Calculated properties

We ran r²SCAN+rVV10 on Ge2Ga2Te5 (R3m) (remark: doubtful: it includes the strain energy of another functional's geometry) and found that its energy of formation is -0.15 eV/atom. When Sc5AlN6 (C2/m) is calculated with DFT (r2SCAN), the energy of formation is -2.01 eV/atom. We ran DFT (PBE) on MgHf11Si8 (P4/m) and found that its energy of formation is -0.74 eV/atom. We ran SevenNet-l3i5 (machine-learned potential) on IrCoNiSi6 (I4mm) and found that its energy of formation is -0.48 eV/atom. We ran DFT (PBE) on K6ZnTe4 (P6_3mc) and found that its energy of formation is -0.96 eV/atom. We ran DFT (PBEsol) on LaBiAl2O6 (P4/mmm) (remark: doubtful: it includes the strain energy of another functional's geometry) and found that its energy of formation is -2.80 eV/atom. We ran DFT (PBEsol) on InGa3Al2P6 (P-4m2) and found that its energy of formation is -0.41 eV/atom. We ran DFT (PBE) on ordered In0.2Ga0.6Al0.2As (R3m) and found that its energy of formation is -0.34 eV/atom.